Simulation summary

r2SCAN+rVV10 gives the band of the antisymmetric C-H stretch of CH3 bonded to O (6 modes per cell) at the reacting site after the step O-H* + Si(nPr)(OMe)3 → O-Si(OMe)3* + C3H8 on a-SiO2 terminated by OH at an areal density of 4.1 nm⁻² (1.5 nm² supercell) (remark: such values missed their lab check in r2SCAN+rVV10; one small patch, and a learned potential made the glass; the product may have lower forms) a harmonic frequency ω of the band's lowest-frequency mode of 3076 cm^-1, a maximum harmonic wavenumber among the band's modes of 3132 cm^-1, a band position in the harmonic approximation with the electric vector perpendicular to the surface of 3111 cm^-1 and a harmonic vibrational wavenumber for polarisation in the surface plane of 3091 cm^-1.
r2SCAN+rVV10 gives the band of the symmetric C-H stretch of CH3 bonded to Si (3 modes per cell) at the reacting site after the step O-H* + SiMe3(NMe2) → O-SiMe3* + HNMe2 on Si(111) with a full monolayer of OH groups in on-top sites (1.2 nm² supercell) (remark: an idealized termination; the product may have lower forms) a harmonic frequency ω of the band's lowest-frequency mode of 3000 cm^-1, a maximum harmonic wavenumber among the band's modes of 3017 cm^-1, a band position in the harmonic approximation with the electric vector perpendicular to the surface of 3015 cm^-1 and a harmonic vibrational wavenumber for polarisation in the surface plane of 3007 cm^-1.